orthorhombic LaCo2BC in Cmcm, orthorhombic
functional: DFT (r2SCAN)
states at the Fermi level: 0.60 per eV per atom

ZnPt2AuO6 in Cmmm
functional: DFT (r2SCAN)
states at the Fermi level: 0.25 per eV per atom